Calculated properties

Ca6Pd5 in C2/m, #12, Au-for-Pd substitution (AuPd) (site 1 of 3), site fraction 1/15
functional: DFT (PBEsol)
ΔE_sub: -0.31 eV

Mn5Si3-type Nb5Si3, K-for-Nb substitution (KNb) (8-fold site), site fraction 1/20
functional: r2SCAN meta-GGA
ΔE_sub: 6.45 eV